DFT results

| compound | symmetry | system | method | remark | result |
|---|---|---|---|---|---|
| ZrNi2Si2 | I4/mmm, tetragonal | +1.5% uniaxial strain along [001], other dimensions held | r²SCAN | - | nearest-neighbor distance averaged over all atoms 2.393 Å; distance from zirconium to the closest atom in its first coordination shell 2.901 Å; distance from zirconium to the furthest atom in its first coordination sphere 3.083 Å |
| RuB | P-6m2, hexagonal | +2% biaxial strain in the (10-10) plane, other dimensions held | r²SCAN | - | nearest-neighbor distance averaged over all atoms 2.201 Å; distance from ruthenium to the closest atom in its first coordination shell 2.201 Å; distance from ruthenium to the furthest atom in its first coordination sphere 2.213 Å |
| CuHg2As2O8 | P-1, triclinic | - | HSE06 | doubtful: two programs disagree under PBEsol | nearest-neighbor distance averaged over all atoms 1.757 Å; cell length c 7.964 Å; average distance between Hg and its 5 nearest neighbours 2.534 Å |
| RbPCl3F | P1 | on the lattice of RbAsCl3F | GGA-PBEsol | - | nearest-neighbor distance averaged over all atoms 2.227 Å; average P-site bond length (first coordination sphere) 1.599 Å |
| Al3BAs4 | Pmm2 | on the lattice of Al3BP4 | HSE06 | - | nearest-neighbor distance averaged over all atoms 2.192 Å; average As-site bond length (first coordination sphere) 2.234 Å |
| ZrMo2O8 | C2/m | +2.25% shear strain between [100] and [010] | r2SCAN+D3(BJ) | - | nearest-neighbor distance averaged over all atoms 1.785 Å; distance from molybdenum to the closest atom in its first coordination shell 1.710 Å; distance from molybdenum to the furthest atom in its first coordination sphere 1.793 Å |
| tetragonal SiS2 | I-42d, tetragonal | +2.25% shear strain between [110] and [001] | r²SCAN | - | nearest-neighbor distance averaged over all atoms 2.136 Å; distance from sulfur to the closest atom in its first coordination shell 2.134 Å; distance from sulfur to the furthest atom in its first coordination sphere 2.142 Å |
| Sc2RuAl | Fm-3m, cubic | on the lattice of Sc2RuCo | r²SCAN | - | nearest-neighbor distance averaged over all atoms 2.727 Å; ⟨d⟩ from the Al site to its 8 NNs 2.727 Å |
| CoGe2 | Cmce, orthorhombic | +3.6% shear strain between [001] and [100] | r²SCAN | - | nearest-neighbor distance averaged over all atoms 2.425 Å; distance from germanium to the closest atom in its first coordination shell 2.416 Å; distance from germanium to the furthest atom in its first coordination sphere 2.985 Å |
| Pb2CuAuO4 | P4/mmm, tetragonal | on the lattice of Ba2CuAuO4 | r²SCAN | - | nearest-neighbor distance averaged over all atoms 2.128 Å; ⟨d⟩ from the Pb site to its 8 NNs 2.743 Å |
| Pb2Zn3Se3Te2 | R3m, rhombohedral | on the lattice of Cd2Zn3Se3Te2 | HSE06 | - | nearest-neighbor distance averaged over all atoms 2.541 Å; ⟨d⟩ from the Pb site to its 4 NNs 2.897 Å |
| MnCoNiTl | F-43m, cubic | on the lattice of MnCoNiSn | r²SCAN | - | nearest-neighbor distance averaged over all atoms 2.614 Å; ⟨d⟩ from the Tl site to its 8 NNs 2.614 Å |
| ordered PtS0.6SeTe0.4 | P3m1, trigonal | -3% biaxial strain in the (0001) plane, other dimensions held | r2SCAN+D3(BJ) | - | nearest-neighbor distance averaged over all atoms 2.475 Å; distance from platinum to the closest atom in its first coordination shell 2.409 Å; distance from platinum to the furthest atom in its first coordination sphere 2.617 Å |
| AgAlSnS4 | I-4, tetragonal | on the lattice of AgAlSnSe4 | r²SCAN | - | nearest-neighbor distance averaged over all atoms 2.369 Å; ⟨d⟩ from the S site to its 3 NNs 2.468 Å |
| Lu2N | R-3m, rhombohedral | on the lattice of Y2N | rVV10 | - | nearest-neighbor distance averaged over all atoms 2.436 Å; ⟨d⟩ from the Lu site to its 3 NNs 2.436 Å |
| Hf5Si | R32, rhombohedral | on the lattice of Ti5Si | r²SCAN | - | nearest-neighbor distance averaged over all atoms 2.735 Å; average Hf-site bond length (first coordination sphere) 2.811 Å |
| NbZr3C4 | Pmmm | on the lattice of NbTi3C4 | r²SCAN | - | nearest-neighbor distance averaged over all atoms 2.170 Å; ⟨d⟩ from the Zr site to its 6 NNs 2.193 Å |
| BaInP | P3m1, trigonal | on the lattice of SrInP | r²SCAN | - | nearest-neighbor distance averaged over all atoms 2.822 Å; ⟨d⟩ from the Ba site to its 3 NNs 3.097 Å |
| ZnN6 | P21/c, monoclinic | +2% biaxial strain in the (001) plane, other dimensions held | r2SCAN+D3(BJ) | - | nearest-neighbor distance averaged over all atoms 1.281 Å; distance from zinc to the closest atom in its first coordination shell 1.993 Å; distance from zinc to the furthest atom in its first coordination sphere 2.037 Å |
| RbScGeCl6 | P312 | -2.25% biaxial strain in the (10-10) plane, other dimensions held | HSE06 | - | nearest-neighbor distance averaged over all atoms 2.586 Å; distance from germanium to the closest atom in its first coordination shell 2.623 Å; distance from germanium to the furthest atom in its first coordination sphere 2.684 Å |
| MoNi3 | Pmmm, orthorhombic | on the lattice of MoPt3 | r²SCAN | - | nearest-neighbor distance averaged over all atoms 2.698 Å; ⟨d⟩ from the Ni site to its 12 NNs 2.787 Å |
| LuMoO4Cl | P-1, triclinic | +2% biaxial strain in the (001) plane, other dimensions held | r²SCAN | - | nearest-neighbor distance averaged over all atoms 1.968 Å; distance from chlorine to the closest atom in its first coordination shell 2.697 Å; distance from chlorine to the furthest atom in its first coordination sphere 2.709 Å |
| Pb3Hf2O7 | I4/mmm, tetragonal | on the lattice of Ba3Hf2O7 | HSE06 | - | nearest-neighbor distance averaged over all atoms 2.234 Å; average Pb-site bond length (first coordination sphere) 2.914 Å |
| ordered ZnS0.25Se0.25Te0.5 | Cm, monoclinic | +3% uniaxial strain along [010], other dimensions held | HSE06 | - | nearest-neighbor distance averaged over all atoms 2.478 Å; distance from tellurium to the closest atom in its first coordination shell 2.606 Å; distance from tellurium to the furthest atom in its first coordination sphere 2.677 Å |